Simulation summary

rVV10 run on MoReS₄ [Cm, No. 8], two-dimensional (2D) nanosheet, 1 layer finished: cleaving energy = 0.5 J m-2
r²SCAN run on YScAs₂O₈ [I-4m2, No. 119], neutral H interstitial, 36-atom cell finished: net spin magnetic moment per cell = 1 μ_B, maximum spin magnetic moment on a single atom = 0.205 μ_B
r²SCAN run on Mg₂Y₂Cu [Ibam, No. 72], (100)-oriented surface, 12.7 Å film finished: mean NN distance = 2.838 Å, slab thickness d between the centres of the outermost atoms = 11.57 Å, minimum atomic pair distance r_min = 2.717 Å
r²SCAN run on K2ThAu2Te4 [C2/m] finished: formation energy = -1.0 eV per atom
HSE06 run on Ta₆Co₇ μ phase, (10-11)-oriented surface, 12.3 Å film finished: workfunction = 4.2 eV
HSE06 run on yttrium fluoride [P-3c1, No. 165], neutral F vacancy (next to 6 F and 3 Y), 24-atom cell finished: calculated width of the largest electronic gap close to EF = 6.560 eV, calculated energy gap between occupied and unoccupied states = 1.786 eV, net spin magnetic moment per cell = 1 μ_B, maximum spin magnetic moment on a single atom = 0.087 μ_B
HSE06 run on Cs₂AgNbS₄ [Fddd, No. 70], (010)-oriented surface, 7.0 Å film finished: calculated E_gap = 3.1 eV
PBEsol run on LaTaN2O [Pbcm], (010) surface, 11.2 Å film finished: ionization potential = 5.3 eV
r²SCAN run on Ir2Si [Pnma], (001) surface, 7.6 Å film finished: workfunction = 5.1 eV
HSE06+D3(BJ) run on Sb₂Se₂Te [R3m, No. 160], substitutional Ge impurity at the Se site (6-fold site), 1 in 14 finished: calculated width of the largest electronic gap close to EF = 0.541 eV, calculated energy gap between occupied and unoccupied states = 0.000 eV
r²SCAN run on ScGe₃ [Cmcm, No. 63] finished: lattice constant a = 3.877 Å, cell parameter along the b axis = 19.92 Å, lattice parameter c = 3.829 Å, calculated density = 5.906 g/cc, mean NN distance = 2.590 Å, minimum atomic pair distance r_min = 2.499 Å
HSE06+D3(BJ) run on BiSbSe₃ [Pmn2₁, No. 31], two-dimensional (2D) nanosheet, 1 layer (remark: doubtful) finished: orientationally averaged effective hole mass (harmonic average) = 0.531 m_0
BLYP run on AuBiAs [P213], (001) surface, 9.8 Å film finished: density of electronic states g(E) within roughly 0.2 eV on either side of the Fermi level = 0.333 states/eV per atom
HSE06 run on Ta₃WTi₂C₆ [P-1, No. 2], neutral Ta vacancy (site 2 of 2), 24-atom cell finished: density of electronic states g(E) within roughly 0.4 eV on either side of the Fermi level = 0.212 states/eV per atom
HSE06 run on BaNbRhAs₂ [I-4m2, No. 119], (100)-oriented surface, 8.2 Å film finished: density of electronic states g(E) within roughly 0.2 eV on either side of the Fermi level = 0.552 states/eV per atom
r²SCAN run on Zn5SeTe4 [Cm], (010) surface, 8.5 Å film finished: EA = 3.2 eV
rVV10 run on In4Se3S [Imm2], neutral In interstitial, 32-atom cell, from the pure elements (remark: doubtful: the cells may differ in a second way, such as a distortion that only some of them made, so their differences needn't come from the stated change) finished: energy of formation = 1.5 eV
MS1 run on nickel diphosphide [Pnnm, No. 58], substitutional Pt impurity at the Ni site, 1 in 8 finished: density of electronic states g(E) within roughly 0.4 eV on either side of the Fermi level = 0.172 states/eV per atom
r²SCAN run on In₂TeS [Pmn2₁, No. 31], (110)-oriented surface, 6.3 Å film finished: ionization potential = 5.5 eV
SCAN+rVV10 run on post-perovskite sodium zinc fluoride, neutral Zn-on-Na antisite, 30-atom cell finished: calculated width of the largest electronic gap close to EF = 3.358 eV, calculated energy gap between occupied and unoccupied states = 0.000 eV
MS-PBEl run on In₆Ga [C2/m, No. 12] finished: density of electronic states g(E) within roughly 0.4 eV on either side of the Fermi level = 0.446 states/eV per atom
MACE-MPA-0 (machine-learned potential) run on BaAl2S4 [I422] finished: formation energy = -1.5 eV per atom
rMS-RPBEl run on Ti₂Pt₂Pd [P4/mbm, No. 127], neutral Ti vacancy, 30-atom cell finished: density of electronic states g(E) within roughly 0.4 eV on either side of the Fermi level = 0.653 states/eV per atom
HISS run on Pd2Cu [I4/mmm], (101) surface, 13.2 Å film (remark: doubtful: it includes the strain energy of another functional's geometry) finished: surface energy σ = 1.6 J m-2
r²SCAN+rVV10 run on HfTiN₂ [I4₁/amd, No. 141], (001)-oriented surface, 8.7 Å film finished: density of electronic states g(E) within roughly 0.2 eV on either side of the Fermi level = 0.444 states/eV per atom
r²SCAN+D3(BJ) run on Hf₂Ti₂Se₅Te₃ [Pm, No. 6] finished: lattice constant a = 6.461 Å, cell parameter along the b axis = 3.725 Å, lattice parameter c = 12.93 Å, calculated density = 6.566 g/cc, mean NN distance = 2.632 Å, β angle of the conventional unit cell = 90.90 degrees
r²SCAN run on LaCoGe2, (001) film, about 8 Å thick finished: density of electronic states g(E) within roughly 0.2 eV on either side of the Fermi level = 0.783 states/eV per atom
r²SCAN50 run on Rb₄ZrTiSb₄ [I222, No. 23] finished: calculated E_gap = 2.7 eV
HSE12s run on CsO₄Br [I4₁/amd, No. 141], (001)-oriented surface, 18.5 Å film finished: EA = 2.7 eV
HSE06 run on Ca₂Mg₃Au₂Ga [Cm, No. 8] finished: calculated E_gap = 0.0 eV
r²SCAN+D3(BJ) run on Li2CuRhO4 [P2/m] finished: density of electronic states g(E) within roughly 0.4 eV on either side of the Fermi level = 0.344 states/eV per atom, DOS spin polarization near EF = -7.21 %, maximum spin magnetic moment on a single atom = 0.431 μ_B
r²SCAN+rVV10 run on LaZnPO [P4/nmm, No. 129], (100)-oriented surface, 12.0 Å film finished: surface energy σ = 1.2 J m-2